bare (111)-oriented aluminum surface, ordered monolayer of the thiol C11H22S (R-SH → RS* + ½ H2, R = undec-10-enyl), packing density 4.15 molecules/nm², 2 per supercell
functional: r²SCAN+rVV10 on rev-vdW-DF2 geometries
remark: not checked against measurements; a thicker slab binds a little more weakly
reaction energy per molecule (from the uncoated surface and the gas, negative if favourable): -1.98 eV

bare Re(0001), ordered monolayer of the amine C8H19N (R-NH2 → RNH2*, R = octyl), 4.36 molecules per nm², 2 per cell
functional: optB88-vdW on rev-vdW-DF2 geometries
remark: not checked against measurements
reaction energy per molecule (from the uncoated surface and the gas, negative if favourable): -1.78 eV

bare Ta(110), ordered monolayer of the thiol C11H24S (R-SH → RS* + ½ H2, R = undecyl), 3.72 molecules per nm², 2 per cell
functional: r²SCAN+rVV10 on rev-vdW-DF2 geometries
remark: not checked against measurements
reaction energy per molecule (from the uncoated surface and the gas, negative if favourable): -3.97 eV
work function of the uncoated surface: 5.01 eV

hydroxylated wurtzite ZnO(0001), with 5.6 bridging OH per nm², ordered monolayer of the silanetriol C10H7F17O3Si (O-H* + R-Si(OH)3 → O-Si(OH)2R* + H2O, R = 1H,1H,2H,2H-perfluorodecyl), packing density 2.22 molecules/nm², 2 per supercell
functional: rev-vdW-DF2
remark: not checked against measurements; the polar slab has an unscreened field; the silanes aren't cross-linked; protons moved, so the layer isn't quite the equation's product; includes a rearrangement of the surface
reaction energy per molecule (from the uncoated surface and the gas, negative if favourable): -2.09 eV
reaction energy per area (from the uncoated surface and the gas, negative if favourable): -4.6 eV/nm²

bare (111)-oriented platinum surface, ordered monolayer of the phosphonic acid C11H25O4P (R-PO(OH)2 → RPO3H* + ½ H2, R = 11-hydroxyundecyl), packing density 3.75 molecules/nm², 1 per supercell
functional: BEEF-vdW on rev-vdW-DF2 geometries
remark: not checked against measurements
reaction energy per molecule (from the uncoated surface and the gas, negative if favourable): -1.07 eV
work function of the uncoated surface: 5.92 eV

bare tetragonal SrTiO3(001), TiO2-ended, ordered monolayer of the amine C12H27N (R-NH2 → RNH2*, R = dodecyl), packing density 4.95 molecules/nm², 3 per supercell
functional: rev-vdW-DF2
remark: not checked against measurements
reaction energy per molecule (from the uncoated surface and the gas, negative if favourable): -1.97 eV
reaction energy per area (from the uncoated surface and the gas, negative if favourable): -9.7 eV/nm²

bare GaN(10$\bar{1}$0) surface, ordered monolayer of the phosphonic acid C4H11O3P (R-PO(OH)2 → RPO3H* + H*, R = butyl, H* on a surface anion), packing density 2.43 molecules/nm², 2 per supercell
functional: r²SCAN+rVV10 on rev-vdW-DF2 geometries
remark: not checked against measurements; protons moved, so the layer isn't quite the equation's product
reaction energy per molecule (from the uncoated surface and the gas, negative if favourable): -5.78 eV

bare (111)-oriented gold surface, ordered monolayer of the carboxylic acid C12H25NO2 (R-COOH → RCOO* + ½ H2, R = 11-aminoundecyl), packing density 3.92 molecules/nm², 2 per supercell
functional: rev-vdW-DF2
remark: not checked against measurements; without the herringbone reconstruction
reaction energy per molecule (from the uncoated surface and the gas, negative if favourable): -0.70 eV
reaction energy per area (from the uncoated surface and the gas, negative if favourable): -2.7 eV/nm²
work function of the uncoated surface: 5.49 eV

bare RuAl(110) surface, ordered monolayer of the amine C18H39N (R-NH2 → RNH2*, R = octadecyl), packing density 5.32 molecules/nm², 2 per supercell
functional: optB88-vdW on rev-vdW-DF2 geometries
remark: not checked against measurements; r2SCAN+rVV10's magnetism here may be an artefact
reaction energy per molecule (from the uncoated surface and the gas, negative if favourable): -2.98 eV